{"formula": "hydroxylated alpha-Al2O3 (0001) surface with 15.3 bridging OH groups per square nanometre", "case": "reaction O-H* + GaMe3 → O-GaMe2* + CH4 (first ligand exchange), slab model with a 1.37 nm² lateral cell", "xc": "r2SCAN+rVV10", "remark": "not checked against measurements", "adsorption energy prior to reaction, negative for binding [eV]": -1.20, "reaction energy from separated reactants to separated products [eV]": -1.14, "reaction energy ΔE, separated reactants → separated products, at the most favorable site found [eV]": -1.52, "reaction energy excluding product desorption (separated reactants to adsorbed products) [eV]": -1.34, "E_des of the gaseous product [eV]": 0.20}
{"formula": "otherwise H-covered Si(001)-2×1 with rebonded SB steps", "case": "reaction SiH2Cl2(g) → SiHCl2* + H* (dissociative adsorption) at two neighbouring rebonded atoms at a step's foot (bare Si and bare Si), 4.73 nm² cell", "xc": "RPBE//r2SCAN+rVV10", "remark": "not checked against measurements", "adsorption energy prior to reaction, negative for binding [eV]": 0.16, "energy of reaction, from isolated reactants to product [eV]": -1.99}
{"formula": "β-Si3N4(0001) surface with 6.0 NH2/nm² and 6.0 NH/nm²", "case": "reaction N-HfCl3* + N2H4 → N-HfCl2(NHNH2)* + HCl (co-reactant's ligand exchange; following N-H* + HfCl4 → N-HfCl3* + HCl; the grafted Hf is bonded to one N and three NH2 of the surface), slab model with a 1.50 nm² lateral cell", "xc": "ωB97M-V//r2SCAN+rVV10", "remark": "not checked against measurements", "adsorption energy prior to reaction, negative for binding [eV]": -0.70, "reaction energy from separated reactants to separated products [eV]": 0.98, "reaction energy ΔE, separated reactants → separated products, at the most favorable site found [eV]": 0.86, "reaction energy excluding product desorption (separated reactants to adsorbed products) [eV]": 0.42, "E_des of the gaseous product [eV]": 0.56}
{"formula": "α-cristobalite SiO2(101) with 4.9 single silanols per nm²", "case": "reaction O-SiH2I* + NH2 → O-SiHI* + NH3 (hydrogen abstraction by a radical; following O-H* + SiH2I2 → O-SiH2I* + HI; the grafted Si is bonded to one O of the surface), 1.63 nm² cell", "xc": "HSE06-D3(BJ)//r2SCAN+rVV10", "remark": "not checked against measurements; no other adsorption site was searched", "adsorption energy prior to reaction (negative values indicate binding) [eV]": -0.60}
{"formula": "clean (111) surface of Rh", "case": "reaction Ni(CO)4 → Ni(CO)3* + CO* (dissociative adsorption), slab model with a 0.99 nm² lateral cell", "xc": "RPBE//r2SCAN+rVV10", "remark": "not checked against measurements; its electronic state is in doubt; r2SCAN+rVV10's magnetism here may be an artefact", "adsorption energy prior to reaction, negative for binding [eV]": -1.88, "energy of reaction, from isolated reactants to product [eV]": -2.17}
{"formula": "chlorine-passivated Si0.5Ge0.5(100)-2×1 surface with a single Cl bonded to every dimer atom", "case": "etch step (*Ge)(*Si)GeCl2 + Cl2(g) → (*Si)GeCl3 + *GeCl (Cl2 breaking the Ge-Ge back bond; once the site has reacted with 1 Cl2), at the Ge that starts bonded to Cl at 2.18, Cl at 2.27, Si at 2.44 and Ge at 2.52 Å, whose 2.52 Å bond breaks, 1.22 nm² cell", "xc": "HSE06-D3(BJ)//r2SCAN+rVV10", "remark": "not checked against measurements; includes the strain of a crowded layer; one random arrangement of the alloy", "pre-reaction adsorption energy (negative = favorable) [eV]": -0.08, "ΔE_rxn from isolated reactants to product [eV]": -1.76}
{"formula": "chlorine-covered germanium (001) 2×1 surface", "case": "reaction GeH4(g) + Cl* → H* + GeH3Cl(g) (exchange with a surface group; the two bonds swap partners) at a surface Sn atom next to Ge, slab model with a 2.56 nm² lateral cell", "xc": "rev-vdW-DF2//r2SCAN+rVV10", "remark": "not checked against measurements", "adsorption energy prior to reaction, negative for binding [eV]": -0.13, "reaction energy from separated reactants to separated products [eV]": 0.20, "reaction energy excluding product desorption (separated reactants to adsorbed products) [eV]": 0.07, "E_des of the gaseous product [eV]": 0.12}
{"formula": "hydroxylated wurtzite ZnO(0001) (5.6 bridging OH nm⁻²)", "case": "reaction O-H* + SnMe4 → O-SnMe3* + CH4 (first ligand exchange), slab model with a 1.08 nm² lateral cell", "xc": "HSE06-D3(BJ)//r2SCAN+rVV10", "remark": "not checked against measurements; the polar slab has an unscreened field", "adsorption energy prior to reaction, negative for binding [eV]": -0.69, "reaction energy from separated reactants to separated products [eV]": -0.95, "reaction energy ΔE, separated reactants → separated products, at the most favorable site found [eV]": -1.05, "reaction energy excluding product desorption (separated reactants to adsorbed products) [eV]": -1.21, "E_des of the gaseous product [eV]": 0.26}